First-principles data

Crystal, Space group, Case, Method, Result
rhombohedral In3 S6 Sc1, R3, -, HSE, calculated band gap 2.38 eV
triclinic Cu1 O15 V6, P1, -, "r2SCAN+U, quasi-harmonic to first order", mean linear thermal expansion at 300 K by r2SCAN+U 6.8 10⁻⁶/K; mean linear thermal expansion from 300 to 1000 K by r2SCAN+U 7.5 10⁻⁶/K; mean Grüneisen parameter at 300 K by r2SCAN+U 0.638; thermal pressure coefficient at 300 K by r2SCAN+U 1.62 MPa/K
tetragonal Be2 P4 Si1 Sn1, I-4, -, r²SCAN, lattice thermal conductivity along a at 300 K by the Boltzmann equation in r2SCAN 46.24 W/(m K); lattice thermal conductivity along b at 300 K by the Boltzmann equation in r2SCAN 46.24 W/(m K); lattice thermal conductivity along c at 300 K by the Boltzmann equation in r2SCAN 36.88 W/(m K); free path beyond which half of the heat is carried at 300 K by the Boltzmann equation in r2SCAN 511.4 nm; mean lattice thermal conductivity with one isotope of each element at 300 K by the Boltzmann equation in r2SCAN 47.48 W/(m K); share of the heat-carrying phonons' scattering that is by four-phonon collisions at 300 K by the Boltzmann equation in r2SCAN 4.7 %
orthorhombic Al1 O1 Ti3, Cmcm, (131) facet, r²SCAN, surface energy 2.02 J/m²